Compound, Space group, Case, Theory, Remark, Effective mass of electrons [m₀]
YbLaSe2S, "Cmc21, No. 36", "+2.25% uniaxial strain along [010], other dimensions held", GGA-PBEsol, -, 0.55
C16H11ClO, "P1, No. 1", -, rVV10, doubtful, 6.22